We ran rev-vdW-DF2 on a bilayer of HfSSe (Se-Hf-S from the bottom) on GaSe midway between AbbA BaC and AbbA CbA stacking (bottom-up stacking notation, uppercase anions, strained into a commensurate 1×1 cell) (remark: not checked against measurements; sensitive to the choice of valence shells) and found that its ΔE vs. AbbA BaC stacking is 6.93 meV per unit cell and its interlayer distance between facing atomic planes is 3.259 Å.
We ran RPBE on Li at the Cu(111)/Ru(0001) coincidence interface (0.72 nm² of interface per solute atom, supercell with 13:12 surface cells, rotation angle 16.1°, in-plane strains in Ru of -2.7% and -2.7%) (remark: not checked against measurements; an idealized interface, with no sites tried inside the Ru) and found that its segregation energy at the most stable site, relative to a substitutional site in bulk Cu (negative = favorable segregation) is -0.11 eV.
When MoCl4 adsorbed on Mo(110) precovered with 10.7 NH per nm² (1.12 nm² cell) is calculated with optB88-vdW//rev-vdW-DF2 (remark: the same calculation in rev-vdW-DF2 missed its lab check on clean surfaces; an adsorbed state may be short-lived), the E_ad (negative = bound) is -3.06 eV.
When VSi2 (space group P6222) (C40 structure, in tension along [2-1-10], other stresses relaxed) is calculated with r²SCAN (remark: run without spin, though a magnetic state lies lower at the highest stress), the minimum acoustic wave modulus ρv_min² (15% strain in tension) is 39.7 GPa.
We ran harmonic transition-state theory on RPBE//rev-vdW-DF2 on the reaction CHCHCHCH* → CHCHCH* + CH* on Al-terminated Ni2Al3(10-11) and found that its log10 of the rate constant of the forward reaction in s⁻¹ at 200 °C is 3.7, its log10 of the rate constant of the forward reaction in s⁻¹ at 300 °C is 5.4, its log10 of the rate constant of the forward reaction in s⁻¹ at 400 °C is 6.6 and its base-10 logarithm of the per-site reverse rate constant in s⁻¹ at 300 °C and unit coverages is -6.3.
We ran r²SCAN on Sn substituting for Ga next to Li substituting for Ga in GaN (charge -1, Cs symmetry, local vibrational mode: the 5th highest of 9, in a phonon gap) (remark: its lab check passed, but had no case like this) and found that its harmonic wavenumber ν̃ is 505 1/cm and its ν̃_harm (¹⁴N → ¹⁵N at an N 2.04 Å from the defect Li) is 496 1/cm.
We ran HSE06-D3(BJ)//r2SCAN+rVV10 with a CCSD(T) cluster correction on the reaction N2H4 → NHNH2* + H* (dissociative adsorption) on bare α-quartz SiO2(0001), closed by siloxane bridges (1.44 nm² cell) (remark: r2SCAN+rVV10 missed its lab check on barriers; another bond may react more easily; may be largely strain; the saddle covers only part of the step; the saddle may be that of another motion) and found that its intrinsic activation energy (adsorbed state to transition state) is 2.66 eV and its saddle-point energy relative to the reactant asymptote is 2.33 eV.
When randomly placed Nb atoms on Al sites in RuAl (space group Pm-3m) (11.8 per 100 lattice sites, or 24% of the Al sites) is calculated with PBEsol, the typical nearest-neighbor distance d(Nb–Nb) is 3.13 Å, the typical distance d(Nb–Al) to the closest Al atom is 2.97 Å, the typical distance d(Nb–Ru) to the closest Ru atom is 2.59 Å, the typical nearest-neighbor distance d(Al–Al) is 2.97 Å, the typical distance d(Al–Ru) to the closest Ru atom is 2.58 Å and the typical nearest-neighbor distance d(Ru–Ru) is 2.97 Å.
We ran ωB97M-V//r2SCAN+rVV10 on the etch step COF2(g) → COF (on 1 O) + F (on 1 W) (COF2 breaking its C-F bond) on bare monoclinic WO3(001) (1.08 nm² cell) (remark: not checked against measurements) and found that its saddle-point energy relative to the separated reactants is 0.52 eV and its reverse activation energy is 0.98 eV.
We ran LC-ωPBE-D3(BJ)/SMD//B3LYP-D4 with no outer waters on the aqueous equilibrium [Cr(NH2OH)(H2O)5]³⁺ + NH2OH ⇌ [Cr(NH2OH)2(H2O)4]³⁺ + H2O (ligand, in any protonation state: hydroxylamine) (remark: the same calculation in ωB97M-V/SMD missed its lab check; the method's mean absolute error on like measurements is 10.4 log units) and found that its log10 of the complex formation constant at 25 °C is 7.6.
We ran RPBE//r2SCAN+rVV10 on the reaction GaMe3 → GaMe2* + Me* (dissociative adsorption) on Al(111) surface, no adsorbates or surface termination groups (A = 1.10 nm² per surface cell) (remark: not checked against measurements) and found that its binding energy before reaction (negative if bound) is 0.33 eV and its E_rxn (product vs. separated reactants) is 0.20 eV.
When interstitial O near the interface of HfSiO4 on Si(001) (7.1 Å into the amorphous HfSiO4 from interface 2, the lower (001) face of Si against HfSiO4, bonded to 1 Hf + 1 O at charge 0, bonded to 1 Hf + 1 Si at charge -2) is calculated with TASK (remark: one site in one model; one charge is only metastable; the same calculation in HSE06 missed its lab check), the defect level (0/-2) above E_V of silicon is -2.16 eV.
When one sulfur atom on suspended defect-free monolayer 1H-WSe2 is calculated with r2SCAN+rVV10 (remark: barely checked against measurements; a lower state that displaces an atom of the sheet isn't counted), the E_b (most stable site, vs. free atom, positive when bound) is 1.62 eV.
We ran HSE06 on a Mo-site Fe next to a S-site O in an unsupported 2H-MoS2 monolayer (remark: a hybrid suits the metal reservoir poorly; not checked against measurements) and found that its formation energy when neutral (from bcc Fe, O2 gas, bcc Mo and α-S) is 2.56 eV.
We ran PBEsol on HSE06 geometries on the Hf vacancy next to W substituting for Hf in ordered Hf0.5Zr0.5O2 (space group Pc, #7) (polar orthorhombic phase, Hf and Zr in alternate (001) planes, charge -3, spin 1/2, about C1 symmetry, nucleus: W with 7 O at 1.82 to 2.32 Å, part of the defect and with the most spin) (remark: transition-metal guests' couplings missed their lab check; the orbital term is left out, and may be large; the isotropic part lacks core polarization) and found that its axial part b of the tungsten-183 hyperfine interaction (A∥ = a_iso + 2b) is 30.9 MHz.
We ran ωB97M-V/C-PCM//B3LYP-D4 on aqueous Si-Ge scission with the HF/H3O⁺ pair as the etchant (Si(GeH3)2(OH)-GeH3 cluster for SiGe) (associative mechanism, 3 additional explicit waters, preformed etchant complex at 1 mol/L) (remark: this method missed its lab check; ωB97M-V's barriers for Ge and SiGe are far above those from measured etch rates) and found that its Δ‡G at 25 °C (greatest increase from the reactants or any preceding local minimum) is 127.7 kJ mol⁻¹ and its common logarithm of the transition-state theory (TST) rate per bond per second with 1 molar pre-associated etchant at 25 °C is -9.6.
We ran HSE06 on r2SCAN geometries on an O atom (bonded to 4 Zn; to 5 Zn without the defect; 3.05 Å from the defect) at interstitial H (charge -1; as a hydroxyl; nearest metals Zn at 2.4 Å, Zn at 2.6 Å, Zn at 2.7 Å, Zn at 2.7 Å and Zn at 2.7 Å) in amorphous Ga-Zn-O with Ga:Zn = 1:5 (remark: such values missed their lab check; a learned potential made the glass; metals trap two of the electrons, and in HSE06 such forms are almost never as stable as charge +1; includes a lasting rearrangement of the glass) and found that its electric quadrupole coupling constant C_Q of the O-17 nucleus is 2.83 MHz.
We ran HSE06+D3(BJ) on a regular aluminum–oxygen bond near the interface of amorphous Al2O3 on SnO(001) (0.4 Å into the amorphous Al2O3 from interface 1, total charge 0, reaction: Al-O + HF → Al-F + H-O) (remark: one path at one site in one model; the bonds that change differ from those named; an end point may not be fully relaxed; may include a change elsewhere in the stack; more than one step, with one saddle converged; the path dips below its start; HSE06 and r2SCAN have different tops; not checked against measurements) and found that its E_TS − E_IS is 0.11 eV.
We ran r2SCAN on HSE06 geometries on W substituting for In next to Li substituting for Zn in InGaZnO4 (space group P2/m, #10) (Ga and Zn ordered in rows, charge 0, spin 1, on the In site with 6 O at a mean 2.19 Å, about C1 symmetry, nucleus: In with 6 O at 2.15 to 2.25 Å, 3.3 Å from the atom with the most spin) (remark: sensitive to the k-mesh; the isotropic part lacks core polarization) and found that its A_iso(¹¹⁵In) is 383 MHz and its b(¹¹⁵In) (A∥ = a + 2b) is 2.97 MHz.
When Rh on Al's site in α-Al2O3 (space group R-3c) (charge +1, spin 1/2, about C1 symmetry, nucleus: Al with 6 O at 1.82 to 2.05 Å, 2.7 Å from the atom with the most spin) is calculated with PBEsol on HSE06 geometries (remark: the isotropic part lacks core polarization), the a_iso(²⁷Al) is 9.45 MHz and the axial part b of the aluminum-27 hyperfine interaction (A∥ = A_iso + 2b) is 1.48 MHz.
We ran harmonic transition-state theory on r2SCAN+rVV10//rev-vdW-DF2 on iodine transfer to the surface (SiH2I2* → SiH2I* + I*) on Si-terminated NbSi2(10-12) with an initial Si adatom density of 13.7 nm⁻² (in-plane cell area 1.53 nm²) (remark: the same calculation in rev-vdW-DF2 missed its lab check on clean surfaces' barriers; the layer has a lower arrangement that the search missed) and found that its log10 of the rate constant of the forward reaction in s⁻¹ at 200 °C is 9.7, its log10 of the rate constant of the forward reaction in s⁻¹ at 300 °C is 10.2, its log10 of the rate constant of the forward reaction in s⁻¹ at 400 °C is 10.5 and its log10 of the reactive sticking coefficient at 300 °C is -1.5.
We ran LAK on r2SCAN geometries on a Ga atom (bonded to 5 O; to 6 O without the defect; 2.35 Å from the defect) at an O vacancy holding one H (charge +1; as H on metal; the missing O was bonded to 3 Ga; nearest metals Ga at 1.7 Å, Ga at 1.9 Å, Ga at 2.4 Å, Ga at 3.6 Å and Ga at 3.8 Å) in amorphous phase of In-Ga-Zn-O with 1:4:1 cation stoichiometry (remark: such values missed their lab check; a learned potential made the glass) and found that its ⁷¹Ga quadrupolar coupling constant C_Q is 14.3 MHz.
When sphalerite-structure ZnO:(Li,Ga) with 16.7 at.% Li and 16.7 at.% Ga relative to all cations (no applied stress, one SQS realization with cell contents Zn32Li8Ga8O48) is calculated with PBEsol (remark: not checked against measurements), the a-axis lattice constant is 4.510 Å.
When Os on Si's site in Ni2Si (space group Pnma) is calculated with RPBE on r2SCAN geometries (remark: not checked against measurements), the defect formation energy of dissolved Os, chemical potentials fixed by bulk Os and bulk Si is 3.31 eV.